Task: estimate the DFT (r2SCAN) result for a (010)-oriented surface of Sr2MgHfO5 (space group No. 46).
Answer: E_surf 1.20 J/m^2

Q: What does DFT (r2SCAN) give for the (101) surface of Mg2MoO5 (space group C2/m)?
A: The E_surf is 0.54 J/m^2.